Computed values

bare Al(111), N atom (in C6H18HfN3; bonded to 2 C and Hf; one of 2 alike) of the adsorbed product of the step Hf(NMe2)4 → Hf(NMe2)3* + NMe2*, coverage 0.91 per nm² by r2SCAN ΔSCF on r2SCAN+rVV10 geometries (remark: not checked against measurements; the product may have lower forms) => initial-state part of the N 1s shift (relative to N bonded to 2 C and Hf in gaseous Hf(NMe2)4, after adding the adsorbate-free surface's work function) 1.22 eV
bare TiN(100), N atom (in C6H18N3Sn; bonded to 2 C and Sn, and to Ti of the surface; one of 2 alike) of reacted Sn(NMe2)4 (split into C6H18N3Sn (on Ti) and C2H6N (on Ti)), coverage 0.86 per nm² by r2SCAN ΔSCF on r2SCAN+rVV10 geometries (remark: its lab check passed, but had no case like this; other products may be lower) => initial-state part of the N 1s shift (relative to the substrate's own line) 0.47 eV
bare (111)-oriented copper surface, N atom (bonded to H and 2 C) of intact adsorbed imidazole, at a coverage of 1.14/nm² by r2SCAN ΔSCF on r2SCAN+rVV10 geometries (remark: not checked against measurements) => initial-state part of the N 1s shift (relative to N bonded to H and 2 C in gaseous imidazole, after adding the adsorbate-free surface's work function) 2.11 eV
clean NiAl(110), N atom (in C6H18N3Si; bonded to 2 C and Si, and to Al of the surface; one of 2 alike) of reacted SiH(NMe2)3 (split into C6H18N3Si (on Al and Ni) and H (on Ni)), at a coverage of 1.08/nm² by r2SCAN ΔSCF on r2SCAN+rVV10 geometries (remark: not checked against measurements; other products may be lower) => initial-state part of the N 1s shift (relative to N bonded to 2 C and Si in gaseous SiH(NMe2)3, after adding the adsorbate-free surface's work function) 2.76 eV
bare Ru(0001), N atom (bonded to 2 C and Ti) of intact adsorbed Ti(NMe2)4, coverage 0.99 per nm² by r2SCAN ΔSCF on r2SCAN+rVV10 geometries (remark: not checked against measurements) => initial-state part of the N 1s shift (relative to N bonded to 2 C and Ti in gaseous Ti(NMe2)4, after adding the adsorbate-free surface's work function) 1.78 eV
amorphous Si3N4 with 4.3 NH2 and 4.3 NH per nm², N atom (bonded to 2 C, and to Si of the surface) of intact adsorbed pyridine, coverage 0.86 per nm² by r2SCAN ΔSCF on r2SCAN+rVV10 geometries (remark: not checked against measurements; one small patch, and a learned potential made the glass; the surface is metastable, as it has a lower form) => initial-state part of the N 1s shift (relative to N bonded to 2 C in gaseous pyridine) 1.09 eV
model structure 2 for Si₃N₄ capped with SiO₂, N atom (bonded to 3 Si at 1.75 to 1.79 Å; 1.8 Å from the defect's centre; 1.3 Å into the amorphous Si3N4 from the interface) at a Si dangling bond (backed by three N) (charge 0; spin moment 1 μB; 2.4 Å into the amorphous Si3N4 from the interface) in a stack by PBEsol ΔSCF on HSE06 geometries (remark: atoms' shifts narrowly missed their lab check; one small model of the interface) => initial-state part of the N 1s shift (relative to the same atom without the defect) 0.09 eV, final-state (screening) part of the N 1s shift (relative to the same atom without the defect) -0.12 eV